DFT results

crystal  symmetry  functional  remark  ratio of bulk to shear moduli (K/G)  longitudinal sound velocity [km/s]  transverse speed of sound [km/s]  mean acoustic wave velocity [km/s]  Debye temperature [K]  minimum lattice thermal conductivity [W/(m K)]
BaHfP₂  R3̄m  DFT-r2SCAN  metallic, and in good metals electrons carry most of the heat  1.58  4.71  2.76  3.06  313  0.67
SrCaGe₄  Immm  DFT-r2SCAN  metallic, and in good metals electrons carry most of the heat  1.98  4.15  2.28  2.54  260  0.57
SrIr₂SnSb  P4/nmm  DFT-r2SCAN  metallic, and in good metals electrons carry most of the heat  2.95  4.03  1.95  2.19  233  0.56
CoFeTi4S8  P-1  DFT-r2SCAN  -  1.40  6.05  3.66  4.04  471  1.1
Bi₂ZnO₆  P3̄1m  DFT-r2SCAN  -  3.02  4.58  2.19  2.47  314  0.91
YAuSnS₃  Cmcm  DFT-r2SCAN  -  2.15  3.71  1.98  2.22  228  0.51
Ba2MgAl  Cmcm  DFT-r2SCAN  metallic, and in good metals electrons carry most of the heat  1.62  3.33  1.94  2.15  192  0.36
MoZn  I4/mmm  DFT-r2SCAN  metallic, and in good metals electrons carry most of the heat  3.16  5.28  2.49  2.80  340  0.95